Simulation summary

Task: estimate the r2SCAN result for Rb$_2$Rh(CO$_3$)$_2$ (C2/m).
Answer: shortest C–O bond length 1.25 Å, shortest Rh–O bond length 2.04 Å and shortest Rb–O bond length 2.85 Å

Q: What does r2SCAN+rVV10 give for Cs$_4$TlSbCl$_{12}$ (I4$_1$/amd)?
A: The shortest Sb–Cl bond length is 2.40 Å, the shortest Tl–Cl bond length is 2.60 Å and the shortest Cs–Cl bond length is 3.48 Å.

Q: What does r2SCAN+rVV10 give for Na$_2$PtTe$_2$ (Cmc2$_1$)?
A: The shortest Pt–Te bond length is 2.64 Å and the shortest Na–Te bond length is 3.10 Å.

Task: estimate the r2SCAN+rVV10 result for C$_{10}$H$_2$Ag$_4$O$_8$ (P2$_1$/c).
Answer: shortest H–C bond length 1.09 Å, shortest C–O bond length 1.25 Å, nearest-neighbour spacing d(C–C) 1.39 Å and shortest Ag–O bond length 2.23 Å